{"compound": "the gas-phase reaction TiCp(OMe)3 + H2O → TiCp(OH)(OMe)2 + MeOH", "method": "PBE0-D3(BJ)", "remark": "not checked against measurements", "enthalpy change of the reaction at 298 K [kJ/mol]": 12.1, "entropy of reaction at 298 K and 1 bar [J/(mol K)]": 8}
{"compound": "Mo₂N", "space_group": "I4₁/amd, no. 141", "system": "Cl randomly substituted for N, 12.0 per 100 lattice sites, or 36% of the N sites", "method": "r²SCAN on PBEsol geometries", "remark": "the perfect host distorts too; even the perfect host changes shape in PBEsol, so it may not keep this structure; the lattice partly rebuilt itself on relaxing; a cell changed shape, which a film might not allow; not fully relaxed", "approximate Mo share of the projected DOS at the Fermi level [%]": 95, "approximate N share of the projected DOS at the Fermi level [%]": 3, "approximate Cl share of the projected DOS at the Fermi level [%]": 2}
{"compound": "ZnTe", "space_group": "F-43m", "system": "interstitial Al", "method": "DD-RSH-CAM", "remark": "a lower state may be missing; the guest may have taken a host atom's site; this method missed its lab check on levels", "PL FWHM (300 K, electron capture, initial charge +2) [eV]": 0.32}
{"compound": "amorphous mixed oxide of indium, gallium and zinc in the atomic proportions 3:1:1", "system": "In atom (neighbours O at 2.08, 2.10, 2.11, 2.16, 2.29 and 2.58 Å; nearest metal Zn at 2.92 Å; 4.84 Å from the defect) at an O vacancy (charge +1; the missing O was bonded to 3 In; nearest metals In at 1.9 Å, In at 2.1 Å, In at 2.7 Å, Zn at 3.2 Å and In at 3.6 Å)", "method": "r2SCAN", "remark": "a learned potential made the glass; this form is never the stable one in HSE06", "integrated s spin density within the atom's PAW sphere [electrons]": 0.001, "p-projected spin density integrated over the atomic PAW sphere [electrons]": 0.001, "on-site d spin population (PAW sphere) [electrons]": 0.001}
{"compound": "aqueous cleavage of the Si-Si bond of Si(BH3⁻)(SiH3)(OH)-SiH3 (a cluster model of silicon with boron) by HF", "system": "3 further explicit waters, etchant at 1 mol/L, direct path with no adduct", "method": "PBE0-D3(BJ)/SMD//B3LYP-D4", "remark": "this method missed its lab check; in ωB97M-V/SMD it lies below a neighboring minimum, so is no barrier from that side", "relative Gibbs energy of TS2 (2 H transfers, 25 °C, separated reactants = 0) [kJ/mol]": 58.2}
{"compound": "Li2Sb", "space_group": "P-62c", "system": "r2SCAN structure", "method": "PBEsol + Boltzmann transport with a constant mean free path", "remark": "the same calculation in r2SCAN missed its lab check; a component's sign depends on the scattering that is assumed; may not be converged; so anisotropic that a polycrystal's value can lie far from the mean", "weak-field ordinary Hall coefficient at 295 K with the magnetic field along the a axis [×10⁻¹⁰ m³/C]": -0.275, "low-field ordinary Hall coefficient RH at 295 K for B ∥ c [×10⁻¹⁰ m³/C]": 12.5, "ordinary Hall effect (OHE) coefficient averaged over orientations at 295 K (weak field, negative for electrons) [×10⁻¹⁰ m³/C]": 3.97}
{"compound": "CO adsorbed on Mo(110) precovered with 8.0 O per nm²", "system": "1.12 nm² cell", "method": "r²SCAN+rVV10//rev-vdW-DF2", "remark": "the same calculation in rev-vdW-DF2 missed its lab check on clean surfaces", "adsorption energy E_ads (negative = bound) [eV]": -1.64, "change in adsorbate binding energy from the clean surface (positive = weakened, negative = strengthened) [eV]": 0.52}
{"compound": "Ru", "space_group": "P6₃/mmc, no. 194", "system": "magnesium on a ruthenium site at a coherent twin boundary (CTB) on (101̄1)", "method": "r2SCAN", "Mg Bader charge, tighter site in the fault plane [e]": 1.58, "Mg nearest-neighbor distance, tighter site in the fault plane [angstrom]": 2.582, "Bader charge of Mg far from the fault [e]": 1.60, "Mg nearest-neighbour distance far from the fault plane [angstrom]": 2.692, "defect relaxation volume away from the fault, in the bulk-like region [Å³]": 2.5}
{"compound": "SH⁻ + Al DEA channel of gaseous Al(SH)", "method": "CCSD(T)//ωB97X-D3(BJ)", "remark": "not checked against measurements", "thermochemical reaction threshold ΔE(0 K) [eV]": 1.64}
{"compound": "amorphous InGaZnO₄", "system": "O atom (bonded to 1 In, 1 Ga and 1 Zn; 2.97 Å from the defect) at an O vacancy holding one H (charge -1; as H on metal; the missing O was bonded to 3 In and 1 Zn; nearest metals In at 2.1 Å, Zn at 2.3 Å, In at 2.5 Å, In at 2.8 Å and Ga at 3.0 Å)", "method": "HSE06 on r²SCAN geometries", "remark": "such values missed their lab check; a learned potential made the glass; it may ionize in a larger cell; metals trap two of the electrons, and in HSE06 such forms are almost never as stable as charge +1; includes a lasting rearrangement of the glass", "nuclear quadrupole coupling constant C_Q of ¹⁷O [MHz]": 4.30}
{"compound": "vacant O site in amorphous Ga–Zn oxide (Ga:Zn = 1:5)", "method": "HSE06", "remark": "a learned potential made the glass; not checked against measurements", "σ over sites of the lowest single-hop barrier for vacancy migration, charge +2 [eV]": 0.39}
{"compound": "fluorinated α-Al2O3(0001), with 10.2 F per nm²", "system": "ligand transfer F* + SiCl2(CH3)2 → Cl* + SiFCl(CH3)2, which hands Cl to a top Al atom (originally bonded to 2 O and 2 F), 1.37 nm² cell", "method": "transition-state theory on RPBE//r²SCAN+rVV10", "remark": "r2SCAN+rVV10 missed its lab check on barriers; the starting site has a lower form", "log10 of the reaction rate per free site (s⁻¹) from the gas at 1 Torr and 150 °C": -10.0, "log10 of the reaction rate per free site (s⁻¹) from the gas at 1 Torr and 250 °C": -8.0, "log10 of the reaction rate per free site (s⁻¹) from the gas at 1 Torr and 350 °C": -6.6}
{"compound": "the reaction CH2NH* → CH2* + NH* on Si-terminated PtSi(011) (axes b < a < c)", "method": "harmonic transition-state theory on RPBE//rev-vdW-DF2", "log₁₀ of the forward rate constant kf (s⁻¹) at 200 °C": -3.1, "log₁₀ of the forward rate constant kf (s⁻¹) at 300 °C": -0.1, "log₁₀ of the forward rate constant kf (s⁻¹) at 400 °C": 2.1, "base-10 logarithm of the reactive sticking coefficient at 300 °C": -5.0}
{"compound": "a 5-atom Mo cluster on Ir(111)", "system": "unreacted with the surface", "method": "PBEsol", "remark": "the same calculation in r2SCAN+rVV10 missed its lab check", "energy of the heaped or upright form less the flat-lying form [eV]": 1.42}
{"compound": "gaseous GaMe2(nPr)", "system": "name: dimethyl(propyl)gallium", "method": "binary-encounter-Bethe (BEB) theory on Hartree-Fock orbitals with an ωB97M-V threshold", "remark": "not checked against measurements", "total electron ionization cross section at 10 eV [Å²]": 0.150, "total electron ionization cross section at 12 eV [Å²]": 0.674, "total electron ionization cross section at 15 eV [Å²]": 2.06, "total electron ionization cross section at 20 eV [Å²]": 6.05, "total electron ionization cross section at 30 eV [Å²]": 11.6, "total electron ionization cross section at 50 eV [Å²]": 16.3}
{"compound": "α-cristobalite SiO2(101) with 4.9 single silanols per nm²", "system": "reaction O-AlBr2* + H → O-AlBr* + HBr (ligand's removal by a hydrogen atom; following O-H* + AlBr3 → O-AlBr2* + HBr; the grafted Al is bonded to one O and one OH of the surface), 1.63 nm² cell", "method": "transition-state theory on HSE06-D3(BJ)//r²SCAN+rVV10", "remark": "not checked against measurements; the products lie above the transition state", "log10 of the reaction rate per free site (s⁻¹) from the gas phase at 1 Torr and 100 °C": -5.2, "log10 of the reaction rate per free site (s⁻¹) from the gas phase at 1 Torr and 200 °C": -3.1, "log10 of the reaction rate per free site (s⁻¹) from the gas phase at 1 Torr and 300 °C": -1.7, "log10 of the reaction rate per free site (s⁻¹) from the gas phase at 1 Torr and 400 °C": -0.7}
{"compound": "InAs", "space_group": "F4̄3m, no. 216", "system": "oxygen on an arsenic site at a coherent twin boundary (CTB) on (111), a rotation twin, charge +1", "method": "HSE06 on r²SCAN geometries", "remark": "not checked against measurements", "dopant segregation energy at the site closest to the fault plane, taken from the side of the polar fault with the lower dopant energy, negative values meaning segregation is favored [eV]": -0.052}
{"compound": "Hf₀.₅Zr₀.₅O₂:Ge (Pca2₁, Ge on 6.25% of cation sites)", "system": "stress-free, one quasi-random Hf15Zr15Ge2O64 cell, single domain, axis 1 the long one and 3 along the polarization as counted from fluorite", "method": "r2SCAN", "remark": "not checked against measurements", "film piezoelectric modulus d33,f under substrate clamping, along c [pm/V]": -4.55}
{"compound": "gaseous Hf(OMe)4(NHMe2)", "system": "name: (dimethylamine)tetramethoxohafnium", "method": "ωB97X-D3(BJ)", "shortest centre–ligand Hf–O bond distance [angstrom]": 1.941, "center-to-ligand d_max(Hf–O) [angstrom]": 1.983, "hafnium–nitrogen distance [angstrom]": 2.409, "N-Hf-O bond angle (min.) [degrees]": 81, "widest angle at hafnium between Hf–N and Hf–O bonds [degrees]": 180, "minimum O-Hf-O angle [degrees]": 99}
{"compound": "1,3-dimethylimidazol-2-ylidene adsorbed on bare Cu(111)", "system": "coverage 1.14 per nm², intact", "method": "rev-vdW-DF2", "remark": "the same calculation in r2SCAN+rVV10 missed its lab check", "adsorption energy (negative if bound) [eV]": -1.50}
{"compound": "HfCo2Si2", "space_group": "I4/mmm", "system": "(111) top surface, current in that plane and perpendicular to [1-10], single crystal with fully diffuse surfaces", "method": "r²SCAN + a Boltzmann size-effect model", "remark": "not checked against measurements; its bulk resistivity comes from a calculation that missed its lab check", "295 K resistivity of a 5 nm-thick film [μΩ cm]": 15.4, "295 K resistivity of a 10 nm-thick film [μΩ cm]": 11.8, "295 K resistivity of a 20 nm-thick film [μΩ cm]": 9.96}
{"compound": "Pt", "space_group": "Fm3̄m, no. 225", "system": "freestanding (111) thin film (t = 1.13 nm), 5 atomic layers, 300 K, current along [1-21]", "method": "PBEsol", "remark": "not checked against measurements", "conductance per unit width in the ballistic limit (Fermi energy shifted by -0.2 eV) [G₀/nm]": 26.9, "conductance per unit width in the ballistic limit (Fermi energy shifted by -0.1 eV) [G₀/nm]": 28.2, "conductance per unit width in the ballistic limit (Fermi energy shifted by +0.1 eV) [G₀/nm]": 22.1, "conductance per unit width in the ballistic limit (Fermi energy shifted by +0.2 eV) [G₀/nm]": 18.8}
{"compound": "restructured clean m-HfO₂(001) after adsorption of 11.4 HF molecules per nm²", "system": "removal of one surface atom as H2O(g), 1.05 nm² cell", "method": "HSE06//r²SCAN+rVV10", "remark": "not checked against measurements; a rebuilt layer, which a real surface needn't reach; an upper bound", "energy of removal at the most favourable site found, using surface ligands where any are needed [eV]": 0.57}
{"compound": "N on O's site in amorphous In-Ga-Zn oxide (In:Ga:Zn = 1:1:4)", "method": "r2SCAN", "remark": "a learned potential made the glass; not checked against measurements, and a related check on crystals missed", "σ[ε(+1/-1)], site-to-site [eV]": 0.16, "SD over sites of the (+1/-1) CTL above the VBM [eV]": 0.15}
{"compound": "dangling bond of O3≡Ge• type near the Ge(001)/GeO₂ interface", "system": "3.6 Å into the amorphous GeO2 from interface 2, Fermi level at the VBM of Ge, against H2 molecules", "method": "r2SCAN", "remark": "one site in one model; not converged with the cell's size; not checked against measurements", "formation energy relative to the H-passivated site (q = +1) [eV]": 1.36}
{"compound": "β-Si3N4(0001) with 6.0 NH2 and 6.0 NH per nm²", "system": "Zr atom (in C7H13N2Zr; bonded to 2 N and 5 C, and to N of the surface) of the adsorbed product of the step N-Zr(C5H5)(NMe2)2* + NH3 → N-Zr(C5H5)(NH2)(NMe2)* + HNMe2 (earlier: ZrCp(NMe2)3 binds at N-H and loses NMe2 as HNMe2), coverage 0.67 per nm²", "method": "r²SCAN ΔSCF on r²SCAN+rVV10 geometries", "remark": "its lab check passed, but had no case like this; its calibration, in a metal, may not carry over; the product may have lower forms; less sure for a transition metal in a compound", "zirconium 3d5/2 ionisation energy referred to the adsorbate-free surface's vacuum level after calibration against a single measured line [eV]": 184.60}
{"compound": "non-polar Pbcn phase of HfO₂ with 3.12% of the cations replaced by Ca and 1.56% of the O sites vacant for charge compensation", "system": "stress-free, one quasi-random Hf31CaO63 cell", "method": "r²SCAN+rVV10", "volume per cation [Å³]": 36.42}
{"compound": "Chevrel-phase TlMo₆S₈", "system": "r2SCAN structure", "method": "LAK", "average Fermi velocity [×10⁵ m/s]": 1.50}
{"compound": "clean InP(110)", "system": "reaction Zn (adatom) + In (top layer) → Zn (top layer) + In (adatom) (an adatom's exchange into the top layer), 1.47 nm² cell", "method": "transition-state theory on ωB97M-V//r²SCAN+rVV10", "remark": "not checked against measurements", "base-10 logarithm of the barrier-crossing rate constant in s⁻¹ at 400 °C": 3.1, "base-10 logarithm of the barrier-crossing rate constant in s⁻¹ at 550 °C": 4.9, "base-10 logarithm of the barrier-crossing rate constant in s⁻¹ at 700 °C": 6.1}
{"compound": "dissociative electron capture by gaseous GeH₃F to give GeH₂F + H⁻", "method": "ωB97M-V//ωB97X-D3(BJ)", "remark": "not checked against measurements", "thermochemical reaction threshold ΔE(0 K) [eV]": 2.77}
{"compound": "the gas-phase reaction [AlMe2Br]2 → 2 AlMe2Br", "method": "a collision-limit estimate on ωB97M(2)//PBE0-D3(BJ)", "remark": "not checked against measurements", "upper bound on log10(k∞/s⁻¹) at 200 °C": 6.2, "upper bound on log10(k∞/s⁻¹) at 300 °C": 8.4, "upper bound on log10(k∞/s⁻¹) at 400 °C": 9.9}
{"compound": "Ga,F-codoped polar orthorhombic ZrO₂ (Pca2₁) with Ga on 12.5% of cation sites and F on 6.25% of anion sites", "system": "stress-free, one quasi-random Zr28Ga4O60F4 cell, single domain, axis 1 the long one and 3 along the polarization as counted from fluorite", "method": "HSE06", "remark": "not checked against measurements", "piezoelectric constant e31 [C/m²]": -1.44, "piezoelectric constant e32 [C/m²]": -1.04, "piezoelectric constant e15 [C/m²]": 0.29, "piezoelectric constant e24 [C/m²]": 0.83}